First-principles data

DFT-PBE predicts that the (10-10) surface of K2O7Pb2Si2 in P-3 (9.9 Å thick film) has an electron affinity of 1.40 eV.
HSE06@PBE predicts that a neutral S vacancy (VS) in a sheet of tungsten disulfide (36-atom simulation cell) has an electron affinity of 4.02 eV.
DFT-HSE06 predicts that the (11-20) surface of CdMnTe2 in P3m1 (9.0 Å thick film) (remark: not the ground state) has an electron affinity of 3.37 eV.
DFT (LDA) predicts that a two-dimensional structure of MnPtSSe3 (remark: doubtful) has an electron affinity of 5.61 eV.
DFT-HSE06 gives Sn replacing In (SnIn) in a sheet of indium monotelluride (1/18 substitution) an electron affinity of 3.89 eV.
DFT-r2SCAN gives the (110) surface of Cs2Ga2Br3Cl3 in Fmm2 (15.0 Å film) an electron affinity of 4.47 eV.
DFT-PBEsol gives the (100) surface of orthorhombic lanthanum indate in Pnma (11.9 Å thick film) an electron affinity of 3.54 eV.
DFT-PBE gives the (001) surface of alpha-cristobalite germanium dioxide (5.5 Å thick film) an electron affinity of 6.11 eV.